We ran r2SCAN with HSE06 band edges on platinum substituting for tantalum in B-Ta2O5 (remark: the carriers may be the host's own; a charge may not be stable; a further charge may be stable) and found that its maximum stable charge state, q_max is 3 e.
We ran DLPNO-CCSD(T)/CBS//B3LYP-D4 plus ωB97M-V/SMD solvation on HF2⁻ attack on SiH3-Br in water leading to Si–Br cleavage (3 further explicit waters, etchant at 1 mol/L, associative path) (remark: this method missed its lab check; rough, as its top isn't a saddle) and found that its Gibbs free energy barrier at 25 °C (largest rise from the reactants or any preceding minimum) is 30.5 kJ/mol and its log₁₀(k_TST/s⁻¹) per bond (25 °C, [etchant] = 1 M) is 7.5.
When the reaction [C6H8]H* + RuO4 → [C6H8]ORuO2(OH)* at a full inhibitor layer of 1-hexyne (bound by BuCCH → C6H9* + ½ H2; 6.1 per nm²) on clean Cu(111) surface (1.48 nm² cell, gas at 10 Pa) is calculated with transition-state theory on r2SCAN+rVV10 (remark: not checked against measurements; an unconfirmed saddle; each molecule is taken to wait as the bound ion; the adsorbed precursor is ionized, so this holds only at about one per cell; with estimated vibrations), the log10 of the net rate per site in s⁻¹ at 150 °C, ignoring competing reactions is -2.8, the log10 of the net rate per site in s⁻¹ at 250 °C, ignoring competing reactions is -1.6 and the log10 of the net rate per site in s⁻¹ at 350 °C, ignoring competing reactions is -1.5.
We ran LAK on MgZn2-type ZrRu2 (r2SCAN structure) and found that its mean Fermi velocity v_F is 2.60 ×10⁵ m/s.